First-principles data

orthorhombic Nb1 Rb3 Se3 Te1 in Cmc21, Cm order with 40% unlike pairs by MGGAC → hole conductivity effective mass (directional harmonic mean) 1.459 m0
triclinic Al1 Ga3 S2 Se1 Te1 in P1, P1 order with 50% unlike pairs by r²SCAN+D3(BJ) → hole conductivity effective mass (directional harmonic mean) 0.466 m0, ΔE relative to the Cm configuration 14.98 meV atom⁻¹
rhombohedral Bi1 O6 Sc3 in R-3 by rSCAN → hole conductivity effective mass (directional harmonic mean) 2.275 m0
monoclinic Ca1 Hf1 O5 Si1 in C2/c by r2SCAN (remark: doubtful) → hole conductivity effective mass (directional harmonic mean) 1.340 m0